| Formula | Case | Theory | Remark | CTL (0/-2) referenced to the valence band edge, cell volume changed hydrostatically by -1.5% [eV] | CTL (0/-2) referenced to the valence band edge, cell volume changed hydrostatically by +1.5% [eV] | CTL (0/-2) referenced to the valence band edge, +2% in-plane biaxial strain on (001) [eV] | (0/-2) charge transition level above the VBM at -1% strain under uniaxial stress along [100] [eV] | (0/-2) charge transition level above the VBM at +1% strain under uniaxial stress along [100] [eV] |
|---|---|---|---|---|---|---|---|---|
| monoclinic HfO2 | complex of a H interstitial defect and La on the Hf site, ground-state structure at each charge state q | DFT-HSE06 | not checked against measurements | 4.224 | 4.205 | 4.233 | 4.218 | 4.185 |